First-principles data

Within r2SCAN, Co7FeIr2 (space group P-1) is found to have a magnetisation of 1.72 T and a spin polarisation at Fermi level of -57 %.

Within r2SCAN+rVV10, ClCsN (space group P21/c) is found to have a nearest neighbours (N–N) of 1.09 Å and a nearest neighbours (Cs–Cl) of 3.40 Å.

Within r2SCAN+rVV10, AgCaSe3Y (space group P21/m) is found to have a distance to the next valence band of 0.26 eV.

Br8CdCs3Rb3 (space group R-3m) was studied in r2SCAN+rVV10 shifted to the HSE06 gap, where its refractive index at 589 nm (across c) equals 1.65 and its refractive index at 589 nm (along c) equals 1.66.

AgCa6Zn (space group I4/mmm) was studied in r2SCAN, where its volume equals 34 Å³ per atom.

Within r2SCAN, HfSb (space group Cmcm) is found to have an elastic constant (C11) of 135 GPa, an elastic constant (C12) of 63.9 GPa, an elastic constant (C13) of 85.9 GPa, an elastic constant (C22) of 218 GPa, an elastic constant (C23) of 41.0 GPa and an elastic constant (C33) of 220 GPa.

Within r2SCAN+U shifted to the HSE06 gap, Ba2MgMo4O22Se4 (space group P1) is found to have a refractive index at long wavelengths of 2.02, an electronic permittivity of 4.07, a refractive index at 589 nm of 2.09, a birefringence at long wavelengths of 0.072, a birefringence at 589 nm of 0.095 and an onset of direct absorption at 1 per μm of 2.02 eV.

Within r2SCAN, LaRhZn2 (space group Pmmn) is found to have a volume of 19 Å³ per atom.